Simulation summary

When CdPt2Si2 (No. 12) is calculated with r²SCAN, the average nearest-neighbor distance at the 18-coordinate Cd site is 3.259 Å.